Computed values

formula, functional, net magnetization [μB per atom]
CsCl-type CoTi, TPSS, 0.46